r²SCAN+SOC predicts that a neutral Zn-on-La antisite (site 1 of 2) in La3ZnO6 in Cmc21 (40-atom cell) has a density of electronic states g(E) within roughly 0.4 eV on either side of the Fermi level of 0.954 states/eV per atom.